Simulation summary

| formula | system | theory | remark | thermodynamic threshold (T = 0 K) [eV] |
|---|---|---|---|---|
| gas-phase dissociative ionization e⁻ + NiH(dmamp) → NiH + dmamp⁺ (rearranged) + 2 e⁻ | dmamp: 1-dimethylamino-2-methyl-2-propoxo | PBE0-D3(BJ)//ωB97X-D3(BJ) | not checked against measurements | 8.38 |
| the gas-phase dissociative ionization e⁻ + BMe2(dmp) → BMe2⁺ + dmp + 2 e⁻ | dmp: 3-dimethylaminopropyl | r²SCAN-D4//ωB97X-D3(BJ) | not checked against measurements | 10.59 |
| gas-phase ion-pair formation e⁻ + SbH2(NMe2) → SbH2⁻ + NMe2⁺ (rearranged) + e⁻ | - | B2GP-PLYP-D3(BJ)//ωB97X-D3(BJ) | not checked against measurements | 6.55 |
| gas-phase dissociative ionization e⁻ + MgCp(OtBu) → MgCp⁺ + OtBu + 2 e⁻ | - | ωB97M-V//ωB97X-D3(BJ) | not checked against measurements | 10.65 |
| dissociative ionization of gas-phase TiCl$_3$(O$_2$CH) by electron impact to give TiCl$_2$(O$_2$CH)⁺ + Cl + 2e⁻ | - | CCSD(T)//ωB97X-D3(BJ) | not checked against measurements; some of this molecule's thresholds have a large triples correction | 11.56 |
| gas-phase dissociative ionization e⁻ + MoCl3(NCMe) → MoCl2(NCMe)⁺ (rearranged) + Cl + 2 e⁻ | NCMe: acetonitrile | CCSD(T)//ωB97X-D3(BJ) | not checked against measurements | 10.53 |
| the gas-phase dissociative ionization e⁻ + CrCp(CO)(NO) → CrCp(NO)⁺ + CO + 2 e⁻ | - | PBE0-D3(BJ)//ωB97X-D3(BJ) | not checked against measurements; a ground state's spin is unsure | 8.32 |
| gas-phase ion-pair formation e⁻ + TiCl3(dmp) → TiCl2(dmp)⁺ + Cl⁻ + e⁻ | dmp: 3-dimethylaminopropyl | B2GP-PLYP-D3(BJ)//ωB97X-D3(BJ) | not checked against measurements | 6.60 |
| gas-phase dissociative electron attachment e⁻ + PGMEA → CH3OCH2CHCH3 + OAc⁻ | parent molecule: 1-methoxy-2-propyl acetate | CCSD(T)//ωB97X-D3(BJ) | not checked against measurements | 0.65 |
| H⁻ + PH(NiPr$_2$)⁺ ion-pair channel of gas-phase PH$_2$(NiPr$_2$) under electron impact | - | r²SCAN-D4//ωB97X-D3(BJ) | not checked against measurements | 8.68 |
| gas-phase dissociative electron attachment e⁻ + La(NMe2)2(OH) → La(NMe2)(OH) + NMe2⁻ | - | PBE0-D3(BJ)//ωB97X-D3(BJ) | not checked against measurements | 2.80 |
| gas-phase dissociative ionization e⁻ + GeCl2(NMe3) → GeCl2⁺ + NMe3 + 2 e⁻ | - | CCSD(T)//ωB97X-D3(BJ) | not checked against measurements | 11.38 |
| the gas-phase ion-pair formation e⁻ + GaMe2(tBu) → GaMe2⁻ + tBu⁺ + e⁻ | - | CCSD(T)//ωB97X-D3(BJ) | not checked against measurements | 8.61 |
| the gas-phase ion-pair formation e⁻ + In(NMe2)2 → In(NMe2)⁻ + NMe2⁺ (rearranged) + e⁻ | - | r²SCAN-D4//ωB97X-D3(BJ) | not checked against measurements | 6.35 |
| TiF$_3$(AsH$_3$)⁻ + F dissociation channel of electron attachment to an isolated TiF$_4$(AsH$_3$) molecule | - | CCSD(T)//ωB97X-D3(BJ) | not checked against measurements; some of this molecule's thresholds have a large triples correction; spin-contaminated | 4.79 |
| the gas-phase ion-pair formation e⁻ + MgCl(NMe2) → MgCl⁻ + NMe2⁺ (rearranged) + e⁻ | - | r²SCAN-D4//ωB97X-D3(BJ) | not checked against measurements | 7.15 |
| the gas-phase dissociative ionization e⁻ + Sb(NMe2)3 → Sb(NMe2)2 + NMe2⁺ (rearranged) + 2 e⁻ | - | ωB97M-V//ωB97X-D3(BJ) | not checked against measurements | 8.08 |
| the gas-phase dissociative ionization e⁻ + TiH(iPr)3 → Ti(iPr)3 + H⁺ + 2 e⁻ | - | PBE0-D3(BJ)//ωB97X-D3(BJ) | not checked against measurements | 16.35 |
| electron-impact ion-pair formation from gas-phase Cr(C$_2$H$_4$)(CO)$_5$ producing Cr(CO)$_5$⁻ and C$_2$H$_4$⁺ | - | ωB97M-V//ωB97X-D3(BJ) | not checked against measurements | 9.46 |
| gas-phase dissociative ionization e⁻ + Hf(NMe2) → Hf + NMe2⁺ (rearranged) + 2 e⁻ | - | PBE0-D3(BJ)//ωB97X-D3(BJ) | not checked against measurements; an atom's spin-orbit lowering may be too small | 9.77 |
| the gas-phase ion-pair formation e⁻ + P(NH2)(NHtBu)2 → P(NHtBu)2⁺ + NH2⁻ + e⁻ | - | B2GP-PLYP-D3(BJ)//ωB97X-D3(BJ) | not checked against measurements | 7.81 |
| gas-phase dissociative electron attachment e⁻ + Mg(OH)(dmap) → Mg(OH) + dmap⁻ | dmap: 1-dimethylamino-2-propoxo | ωB97M-V//ωB97X-D3(BJ) | not checked against measurements | 3.11 |
| gas-phase dissociative electron attachment e⁻ + PdCl2(cod) → PdCl(cod)⁻ (rearranged) + Cl | cod: 1,5-cyclooctadiene | r²SCAN-D4//ωB97X-D3(BJ) | not checked against measurements | 1.30 |
| e + CuCl(pyridine) → CuCl⁻ + pyridine (dissociative attachment, gas phase) | py: pyridine | CCSD(T)//ωB97X-D3(BJ) | not checked against measurements | 0.83 |